[HSE06 on r2SCAN geometries] amorphous gallium-zinc oxide (1:1 Ga:Zn), O atom (bonded to 2 Ga and 1 Zn; to 2 Ga and 2 Zn without the defect; 3.40 Å from the defect) at interstitial H (charge -1; as H on metal; nearest metals Zn at 1.6 Å, Zn at 2.2 Å, Zn at 2.4 Å, Zn at 2.8 Å and Ga at 2.8 Å) (remark: such values missed their lab check; a learned potential made the glass; usually not the lowest form at this charge; includes a lasting rearrangement of the glass): ¹⁷O quadrupole coupling constant (C_Q) = 4.59 MHz
[r2SCAN] Cu3Sn [Pmmn], D0a structure, axes b < c < a, in shear on (001) along [010], other stresses relaxed: d(Cu–Cu) (most elongated Cu–Cu bond, shear strain γ = 12.8%) = 2.913 Å, d(Cu–Cu) (most elongated Cu–Cu bond, shear strain γ = 14%) = 2.964 Å, d(Cu–Cu) (most elongated Cu–Cu bond, shear strain γ = 17.5%) = 3.490 Å